DFT results

| compound | space group | system | method | remark | result |
|---|---|---|---|---|---|
| AlCl3 on Al-terminated Al3Ta(110) with 15.1 F atoms per nm² preadsorbed | - | slab cell with a surface area of 1.4 nm² | RPBE//rev-vdW-DF2 | the same calculation in rev-vdW-DF2 missed its lab check on clean surfaces; the surface itself rearranges; the layer rearranges into a lower form than its reference; it may split as it lands; the search may have missed a lower arrangement of the layer; may include a further rebuilding of the surface | surface binding energy of the adsorbate, E_b (negative if bound) -0.72 eV |
| 3C-SiC | F-43m | Li on Si's site, charge -1, 2 unpaired electrons, no free-carrier scattering, 1e20 defects/cm³ | HSE06 (partly with r2SCAN force constants) + T-matrix and Boltzmann transport | the same calculation in r2SCAN missed its lab check on dopants that give free carriers; leaves out scattering by the defect's spin or reorientation; rough, as its electronic state depends on the k-points | average phonon-defect scattering rate at 2 THz due to the mass difference only 0.036 ns⁻¹; average phonon-defect scattering rate at 3 THz due to the mass difference only 0.18 ns⁻¹; average phonon-defect scattering rate at 4 THz due to the mass difference only 0.58 ns⁻¹; average phonon-defect scattering rate at 6 THz due to the mass difference only 2.9 ns⁻¹; average phonon-defect scattering rate at 8 THz due to the mass difference only 11 ns⁻¹; average phonon-defect scattering rate at 12 THz due to the mass difference only 72 ns⁻¹ |
| ZnInGaO4 | R3m | Li on In's site, ordered model, charge -2, no free-carrier scattering, 1e20 defects/cm³ | HSE06 (partly with r2SCAN force constants) + T-matrix and Boltzmann transport | the same calculation in r2SCAN missed its lab check on dopants that give free carriers; the defect's scattering is probably a little low; the real, disordered material conducts heat much less well; rough, as an atom is too loosely held to be harmonic | average phonon-defect scattering rate at 0.5 THz due to force-constant changes only 0.062 ns⁻¹; average phonon-defect scattering rate at 1 THz due to force-constant changes only 55 ns⁻¹ |
| ordered Mg0.75Cd0.25Te | #215 | Ge_Te defect, ordered alloy | DD-RSH-CAM | a further charge may be stable | upper limit of the stable charge-state range 4 e; lowest stable net charge -2 e |
| β-Si3N4(0001) with 6.0 OH and 6.0 NH per nm² | - | etch step (*N)2(*NH)Si(OH) + HF(g) + HF(g) → (*N)(*NH)SiF(OH) + *NH + HF(g) (HF breaking the Si-N back bond (to *N), with a second HF as the proton's relay), 1.50 nm² cell | rev-vdW-DF2//r2SCAN+rVV10 | not checked against measurements; the surface is metastable, as it has a lower form | energy of co-adsorption of both molecules prior to reaction (exothermic negative) -1.10 eV; energy of reaction for infinitely separated reactants and products 0.07 eV; rxn energy (sep. reactants → sep. products, best site found) -0.22 eV; reaction energy from separated reactants to adsorbed products -0.47 eV |
| ZrO2 in the monoclinic P21/c structure, Mg content 3.12% of cation sites, oxygen-vacancy content 1.56% compensating and 1.56% uncompensated, per oxygen site | - | unstressed, disorder represented by a single Zr31MgO62 quasirandom cell | r2SCAN | not checked against measurements | shortest axis of the pseudocubic unit cell 5.157 angstrom; second-longest pseudocubic lattice parameter 5.211 angstrom; long-axis lattice parameter of the pseudocubic cell 5.327 angstrom |
| Zr segregant at the N-terminated Mo(110)/TiN(111) coincidence interface | - | solute coverage 1 atom per 0.98 nm², 14:13 coincidence cell, 0.8° rotation, TiN strained 0.2% and -2.7% | r2SCAN | not checked against measurements; an idealized interface, with no sites tried inside the TiN; the fracture surfaces are metastable | ΔE_seg^s, bulk Mo substitutional site → TiN fracture surface (negative if segregation is favored) -4.34 eV |
| shorted capacitor of wurtzite AlN (0001) on Pt(111) and under Ti-ended TiN(111) | - | 8 cation planes thick, fcc Pt and rock-salt TiN strained to fit the film, abrupt single-domain model, at the top electrode | RPBE on r2SCAN+rVV10 geometries | the same calculation in r2SCAN+rVV10 missed its lab check; an electrode reconstructed; includes any change in the interface's bonding | change in electron Schottky barrier height on polarization reversal (P away from minus toward the electrode) -0.37 eV |